{"formula": "SnTiSr2O6", "sg": "I4/m", "xc": "RPBE", "remark": "doubtful: it includes the strain energy of another functional's geometry", "energy of mixing from SrTiO3 and SrSnO3 in the I4/mcm structure [meV/atom]": 4.498}